Task: estimate the PBEsol result for Al7P4As2Sb (space group R3m, #160).
Answer: E_form -0.44 eV per atom

Task: estimate the r2SCAN+D4 result for Cd3MgO4 (space group Pmmm) (remark: doubtful: it includes the strain energy of another functional's geometry).
Answer: E_form -1.68 eV per atom

Task: estimate the SOGGA result for Ta2CuAl (space group I4/mmm, #139).
Answer: E_form -0.08 eV per atom

Task: estimate the r2SCAN result for GaAl6As5P2 (space group R3m, #160).
Answer: E_form -0.63 eV per atom

Q: What does r2SCAN give for ScYPtGa (space group Amm2)?
A: The E_form is -1.01 eV per atom.

Task: estimate the r2SCAN result for H2HgF4 (space group C2/m, #12) (remark: doubtful: it includes the strain energy of another functional's geometry).
Answer: E_form -1.61 eV per atom

Task: estimate the vdW-DF-cx result for RbK4AuSb2 (space group R-3m, #166).
Answer: E_form -0.54 eV per atom

Q: What does LDA give for SrPb4S5 (space group Immm, #71)?
A: The E_form is -0.97 eV per atom.

Task: estimate the LDA result for SnSi2Ge4C (space group Pm, #6) (remark: doubtful: it includes the strain energy of another functional's geometry).
Answer: E_form 0.33 eV per atom

Task: estimate the BLYP result for Mg2TiCu (space group I4/mmm, #139).
Answer: E_form -0.02 eV per atom

Q: What does rVV10 give for Sn2TiSiO6 (space group R3, #146)?
A: The E_form is -2.35 eV per atom.

Q: What does RPA@r2SCAN give for BaGaH5 (space group P2_1, #4) (remark: doubtful: it includes the strain energy of another functional's geometry)?
A: The E_form is -0.31 eV per atom.